When the point defect In_Cd (site 1 of 3) in monoclinic ordered CdS0.6Se0.4 (C2, #5) (1 of 15 replaced) is calculated with DFT-LDA (remark: doubtful: it includes the strain energy of another functional's geometry), the ΔE_sub is 0.7 eV. We ran DFT-LDA on the point defect Ga_V in dreyerite (bismuth vanadate) (1 of 6 replaced) and found that its ΔE_sub is 6.7 eV. We ran r2SCAN+rVV10+SOC on Zn substituting for Ir in Cr3Ir (Pm-3n) (1 in 8) and found that its ΔE_sub is 0.9 eV. When the point defect Ba_Rb (site 1 of 2) in hexagonal rubidium hexafluorogermanate (P63mc, #186) (1 of 8 replaced) is calculated with DFT (r2SCAN) (remark: doubtful: the cell isn't fully relaxed), the ΔE_sub is -0.4 eV. We ran hybrid DFT (HSE06) on the point defect Zn_Ga (site 2 of 2) in orthorhombic ordered Ga0.375Al0.625P (Amm2, #38) (1 of 6 replaced) and found that its ΔE_sub is 1.5 eV. When Zn substituting for Al (site 1 of 4) in Al6As5Sb (Pmm2) (1 in 12) is calculated with PBEsol+D3(BJ) (remark: doubtful: it includes the strain energy of another functional's geometry), the ΔE_sub is 1.3 eV. We ran hybrid DFT (HSE06) on P substituting for C (site 3 of 3) in Hf4Ti4C5 (R3m) (1 in 10) and found that its ΔE_sub is -0.4 eV. When the point defect La_Sr in tetragonal SrCa2Ga2 (P4/mbm, #127) (1 of 6 replaced) is calculated with PET-OMAD-S (machine-learned potential), the ΔE_sub is -0.2 eV.